| formula | space group | system | method | remark | result |
|---|---|---|---|---|---|
| IrCoGa2 | P4/mmm | - | MACE-MPA-0 (machine-learned potential) | - | E_form -0.3 eV per atom |
| Ge2H6Zn | P2_1/c | - | rVV10 | - | mean atomic volume 14 A^3/atom |
| RhPtNiGa | F-43m | +1.5% biaxial strain in the (110) plane | LDA | - | mean atomic volume 13 A^3/atom |
| GeSb4Se7 | P-3m1 | at 8 GPa | rev-vdW-DF2 | - | mean atomic volume 23 A^3/atom |
| TiRu6Si5 | Cmmm | - | HSE03 | - | mean atomic volume 13 A^3/atom |
| Eu3SnZnTe5 | R3m | +3% biaxial strain in the (0001) plane | r2SCAN | - | net magnetization 2.1 μ_B/atom |
| W3Se3S2Te | Cm | - | HSE06+D3 | - | mean atomic volume 20 A^3/atom |
| Fe6PtPd | Cm | - | PBEsol+DMFT | - | largest long-lived d-shell local moment in the paramagnetic state 2.098 Bohr magnetons; largest unscreened (instantaneous) d-shell local moment 2.541 Bohr magnetons |
| ScPt5As | P4/mmm | - | HISS | - | lowest zone-center optical phonon frequency (negative if imaginary) 84.08 cm-1 |
| Fe2NiZnN | P4/mmm | - | PET-OMat-S (machine-learned potential) | - | mean atomic volume 11 A^3/atom |
| HfNb6P4 | P-6m2 | - | r2SCAN | - | calculated energy band gap 0.0 eV |
| Kr | Im-3m | - | SCAN+rVV10 | - | E − E_fcc 7.99 meV atom⁻¹ |
| Ba2SrV3O9 | P1 | - | PBE+U | - | mean atomic volume 13 A^3/atom |
| PbCrF6 | I4/m | - | MACE-MPA-0 (machine-learned potential) | doubtful | lowest zone-center optical phonon frequency (negative if imaginary) 24.47 cm-1 |
| Ba2ZrTaO6 | Fm-3m | - | r2SCAN | - | E_form -3.4 eV per atom |
| SrMgAg2In2 | P-3m1 | - | HSE06 | - | lowest zone-center optical phonon frequency (negative if imaginary) 47.11 cm-1 |